Calculated properties

crystal, space group, case, method, remark, result
SnZnCs2Te2Se2, No. 5, -, r2SCAN, -, ΔH_f -0.9 eV per atom
Ru3V, No. 63, -, HSE06, -, electronic density of states near the Fermi level (within about 0.4 eV) 0.930 states/eV per atom
Hg3ZnCd6Se2Te8, No. 6, -, HSE06, doubtful: it includes the strain energy of another functional's geometry, mixing enthalpy with respect to R3m Cd3Hg2SeTe4 and R3m Cd3Zn2SeTe4 0.244 meV atom⁻¹
Tl3Ca (111), No. 221, film thickness 16.5 Å, r2SCAN, -, workfunction 3.5 eV